ZnMnHg4Mg2Te8 in I-42m
functional: r2SCAN
hole effective mass (harmonic mean over directions): 0.159 m_0
highest spin magnetic moment among all atomic sites: 4.513 Bohr magnetons
mixing energy relative to MgHg2ZnTe4 and MgHg2MnTe4 in the P-4m2 structure: -1.595 meV atom⁻¹

Au6PdBa2Si in R-3m, (11-20) facet, thickness t = 9.9 Å
functional: r²SCAN+SOC
remark: doubtful: it includes the strain energy of another functional's geometry
surface energy: 0.7 J m⁻²

Au3BaSi in I4mm, neutral Ba_i defect, 25-atom supercell
functional: HSE06
DOS near EF (about ±0.4 eV): 0.305 states/eV per atom

L12 Pd3Fe in Pm-3m, Pt_Fe defect, 1 out of 8
functional: r2SCAN
remark: doubtful
substitution energy E_sub: 0.3 eV

HgMnK2Cl6 in P-1
functional: PBEsol
remark: not the ground state
bulk modulus B0: 33 GPa

SnHgK2Se4 in I-42m, (001) facet, thickness t = 10.4 Å
functional: MS1
theoretical Eg (direct): 0.208 eV

Al6CuTi7 in P2/m, neutral V_Al defect (site 3 of 3), 28-atom simulation cell, with respect to the elemental phases
functional: r²SCAN+rVV10
remark: doubtful: it includes the strain energy of another functional's geometry
formation energy: 3.0 eV

Pt3Al3Nb2 in Pmmn
functional: PET-OMAD-S (machine-learned potential)
formation enthalpy: -0.6 eV per atom